Within PBEsol on HSE06 geometries, a defect pair of a vacancy on the O sublattice and Ba replacing Hf (VO–BaHf) in m-hafnium dioxide (charge +1, spin 1/2, on the O site with 3 Hf at a mean 2.08 Å, about C1 symmetry, nucleus: O with 2 Hf at 2.07 to 2.25 Å, 1 O at 2.31 Å and 1 Ba at 2.42 Å, with the most spin) (remark: this charge is never the stable one) is found to have an isotropic ¹⁷O hyperfine coupling a of -34.2 MHz, an axial ¹⁷O hyperfine coupling b (A∥ = a + 2b) of -77.4 MHz, a quadrupole coupling eQVzz/h of ¹⁷O of -8.03 MHz and a net spin on the atom (in its Voronoi cell) of 0.507 electrons.